{"compound": "BaYSe2Cl", "space_group": "P4/mmm", "method": "PBEsol", "frequency of the lowest Γ-point optical mode (negative values denote imaginary frequencies) [cm⁻¹]": -51.56, "average high-frequency dielectric constant": 6.213, "n_avg (long-wavelength limit, mean over directions)": 2.493}
{"compound": "BaSr2Sc4O9", "space_group": "R-3m", "method": "MACE-MPA-0 (machine-learned potential)", "frequency of the lowest Γ-point optical mode (negative values denote imaginary frequencies) [cm⁻¹]": -169.9}
{"compound": "In2B2PAsSb2", "space_group": "Amm2", "method": "MACE-MPA-0 (machine-learned potential)", "frequency of the lowest Γ-point optical mode (negative values denote imaginary frequencies) [cm⁻¹]": 14.37}
{"compound": "Na2AgCl", "space_group": "Cmcm", "method": "PBEsol", "frequency of the lowest Γ-point optical mode (negative values denote imaginary frequencies) [cm⁻¹]": 37.28}
{"compound": "CuPt-ordered Ga2PAs", "method": "CHGNet 0.3.0 (machine-learned potential)", "frequency of the lowest Γ-point optical mode (negative values denote imaginary frequencies) [cm⁻¹]": 46.48}
{"compound": "YTi2Al4", "space_group": "I4/mmm", "method": "MACE-MPA-0 (machine-learned potential)", "frequency of the lowest Γ-point optical mode (negative values denote imaginary frequencies) [cm⁻¹]": 111.4}
{"compound": "BiSb5S2Te7", "space_group": "Cm", "method": "rVV10", "frequency of the lowest Γ-point optical mode (negative values denote imaginary frequencies) [cm⁻¹]": 11.94}
{"compound": "C5H10N10S2", "space_group": "P-1", "method": "r2SCAN+D3(BJ)", "frequency of the lowest Γ-point optical mode (negative values denote imaginary frequencies) [cm⁻¹]": 28.53}
{"compound": "BaLa5O8", "space_group": "I-4", "method": "PBEsol", "frequency of the lowest Γ-point optical mode (negative values denote imaginary frequencies) [cm⁻¹]": 49.34}
{"compound": "CuInSe2 (copper indium diselenide)", "space_group": "R-3m", "method": "PBEsol", "frequency of the lowest Γ-point optical mode (negative values denote imaginary frequencies) [cm⁻¹]": 57.11}
{"compound": "Ta6AgAu", "space_group": "Pm-3", "method": "PET-MAD-S 1.6 (machine-learned potential)", "frequency of the lowest Γ-point optical mode (negative values denote imaginary frequencies) [cm⁻¹]": 65.82}
{"compound": "Mg2InBi5", "space_group": "I4/mmm", "method": "PBEsol", "frequency of the lowest Γ-point optical mode (negative values denote imaginary frequencies) [cm⁻¹]": -49.42}
{"compound": "In3Al2GaN5P", "space_group": "Cm", "method": "PET-OMat-S (machine-learned potential)", "frequency of the lowest Γ-point optical mode (negative values denote imaginary frequencies) [cm⁻¹]": 54.34}
{"compound": "FePd6Ni", "space_group": "P4/mmm", "method": "MACE-MPA-0 (machine-learned potential)", "frequency of the lowest Γ-point optical mode (negative values denote imaginary frequencies) [cm⁻¹]": 96.52}
{"compound": "Ag3C", "space_group": "P6322", "method": "PET-OMat-S (machine-learned potential)", "frequency of the lowest Γ-point optical mode (negative values denote imaginary frequencies) [cm⁻¹]": 54.96}
{"compound": "C17H13F3O5S", "space_group": "P-1", "system": "at 0.5 GPa", "method": "rVV10", "frequency of the lowest Γ-point optical mode (negative values denote imaginary frequencies) [cm⁻¹]": 30.95}
{"compound": "La6GeSb2", "space_group": "Amm2", "method": "SevenNet-0 (machine-learned potential)", "remark": "doubtful", "frequency of the lowest Γ-point optical mode (negative values denote imaginary frequencies) [cm⁻¹]": 22.47}
{"compound": "BaSeP2O8", "space_group": "C2/m", "method": "MACE-MPA-0 (machine-learned potential)", "frequency of the lowest Γ-point optical mode (negative values denote imaginary frequencies) [cm⁻¹]": -72.88}
{"compound": "V2RhCo", "space_group": "P4/mmm", "method": "PET-OMat-S (machine-learned potential)", "frequency of the lowest Γ-point optical mode (negative values denote imaginary frequencies) [cm⁻¹]": 108.7}
{"compound": "PuPt", "space_group": "R-3m", "method": "PBEsol", "remark": "not the ground state", "frequency of the lowest Γ-point optical mode (negative values denote imaginary frequencies) [cm⁻¹]": 54.59}
{"compound": "CaSmPd2As2", "space_group": "P-3m1", "method": "PET-OMat-S (machine-learned potential)", "frequency of the lowest Γ-point optical mode (negative values denote imaginary frequencies) [cm⁻¹]": 57.12}
{"compound": "Ba3MgTa2Se9", "space_group": "P-3m1", "method": "MACE-MPA-0 (machine-learned potential)", "frequency of the lowest Γ-point optical mode (negative values denote imaginary frequencies) [cm⁻¹]": -54.05}
{"compound": "TlVF6", "space_group": "R-3", "method": "r²SCAN", "frequency of the lowest Γ-point optical mode (negative values denote imaginary frequencies) [cm⁻¹]": 44.58}
{"compound": "ZnTiF6 (zinc hexafluorotitanate)", "space_group": "Fm-3m", "method": "AM05", "frequency of the lowest Γ-point optical mode (negative values denote imaginary frequencies) [cm⁻¹]": 31.71}